Q: What does our DFT code (r2SCAN) give for a crystal of GaN with magnesium doping of 10^17.8 per cm³, thermally annealed at 1100 °C following 1380 °C growth at anion share 1 under hydrogen at 10^0 bar (remark: hydrogen from H2 or its compound with the anion, whichever gives it the lower chemical potential)?
A: The Fermi level at 300 K is 0.180 eV and the acceptor level is 0.218 eV.

Task: estimate the VASP (PBEsol with hybrid band edges) result for a crystal of GeO<sub>2</sub> with aluminum doping of 10^15 per cm³, thermally annealed at 950 °C following 950 °C growth at anion share 1 under hydrogen at 10^0 bar (remark: hydrogen from H2 or its compound with the anion, whichever gives it the lower chemical potential).
Answer: Fermi level at 300 K 0.485 eV, log10 of the solubility per cm³ 18.69 and supersaturation -1.76 eV

Task: estimate the DFT code (r2SCAN) result for ZnO:Li,Si ([Li] = 10^15 cm⁻³, [Si] = 10^16 cm⁻³) grown at 800 °C with anion share 1.
Answer: Fermi level at 300 K 0.392 eV, acceptor level 0.234 eV, log10 of the solubility per cm³ 17.93 and supersaturation 0.782 eV

Q: What does our DFT code (r2SCAN) give for cubic AlN, doped with 10^15 cm⁻³ Mg, grown at 1100 °C with anion share 1 and 10^−1 bar of hydrogen, annealed at 1100 °C (remark: hydrogen from H2 or its compound with the anion, whichever gives it the lower chemical potential)?
A: The Fermi level at 300 K is 0.342 eV and the supersaturation is -1.68 eV.